Computed values

DFT-LDA gives HCl3 [#11] a median energy of optical excitations of 8.153 eV. r2SCAN meta-GGA gives SnCdO3 [#167] (-2% biaxial strain in the (0001) plane) a median energy of optical excitations of 9.054 eV, a strain energy Es of 12.27 meV/atom and a mean in-plane stress (negative in compression) of -7.820 GPa. DFT (PBEsol) gives CdCu2SiSe2Te2 [#5] a median energy of optical excitations of 3.252 eV and a direction-averaged hole mass mh (harmonic mean) of 0.135 mₑ. DFT (PBEsol) predicts that HgZnMg4As4 [#156] (-3% uniaxial strain along [0001]) has a median energy of optical excitations of 2.881 eV, a strain energy Es of 5.242 meV/atom and a longitudinal stress in uniaxial tension (+) or compression (−) of -2.611 GPa. DFT (PBEsol) gives MgAsP [C222] (+2.25% shear strain between [001] and [010]) a median energy of optical excitations of 3.650 eV, a strain energy Es of 0.918 meV/atom and a shear stress of 0.584 GPa. DFT-LDA gives Pb3SeTe2 [#139] a median energy of optical excitations of 1.957 eV. r2SCAN+D3(BJ) predicts that Kr [#229] has a median energy of optical excitations of 13.39 eV and a structural energy difference ΔE relative to the hcp phase of 6.10 meV/atom. r2SCAN meta-GGA gives AlBiBr6 [#148] a median energy of optical excitations of 5.088 eV.